Calculated properties

an O vacancy near the interface of amorphous ZrO2 on amorphous Al2O3, 3.2 Å into the amorphous ZrO2 from interface 1, at a site bonded to 3 Zr / r²SCAN (remark: one site in one model; the glass itself may hold the carrier; a lower structure may be missing; the same calculation in HSE06 missed its lab check) / defect level (+2/0) above EV of a-ZrO2 3.66 eV
O vacancy near the amorphous ZrO2/amorphous SiO2 interface, 0.3 Å deep in the a-SiO2 layer measured from interface 2, bonded to 1 Si and 2 Zr / r²SCAN (remark: one site in one model; a metastable level in HSE06; the same calculation in HSE06 missed its lab check) / defect level (+1/0) above EV of a-ZrO2 2.41 eV